Calculated properties

formula; symmetry; system; method; remark; substitutional energy [eV]
L21 NbRu2Al; -; Mo substitutional on Ru, sublattice concentration 1/16; r²SCAN; -; 1.94
ScRh3Si7; R-3c; In substituting for Si (9-fold site), 1 in 28; vdW-DF2; doubtful: it includes the strain energy of another functional's geometry; 0.80
HfPd9Sn2; P4/mmm; Zn substituting for Sn, 1 in 4; vdW-DF2; doubtful: it includes the strain energy of another functional's geometry; -0.02
Sr2Ni4SnAs3; P-4m2; Bi substitutional on Sn, sublattice concentration 1/4; r2SCAN+rVV10; -; 0.61
La2IrPd; Fm-3m; Fe substituting for Ir, 1 in 8; r²SCAN; doubtful: the run may have ended in a false, metastable or unconverged electronic or spin state; 2.48
K2HgSnSe4; I-42m; In substitutional on Hg, sublattice concentration 1/4; HSE06; doubtful: the k-mesh, or the interpolation on it, may be too coarse; 0.19
CuSiO3 (copper(II) metasilicate); P2_1/m; Re substitutional on Cu, sublattice concentration 1/6; optPBE-vdW; "not the ground state; doubtful: it includes the strain energy of another functional's geometry"; 2.01
CuZn15; P-6m2; Sn substituting for Zn (site 1 of 5), 1 in 45; HSE06; doubtful: it includes the strain energy of another functional's geometry; 1.15
MgCu4In; F-43m; Au substitutional on Cu, sublattice concentration 1/16; PBEsol; -; -0.31
Sr2Ir4InGe3; C222; As substitutional on Ge (4-fold site), sublattice concentration 1/9; r²SCAN; -; 0.09
delafossite silver indium oxide; -; Se substitutional on Ag, sublattice concentration 1/16; PET-OMat-S (machine-learned potential); -; 0.69
HfSn2S6; P-3m1; As substitutional on S (site 1 of 3), sublattice concentration 1/24; LDA; doubtful: it includes the strain energy of another functional's geometry; 2.02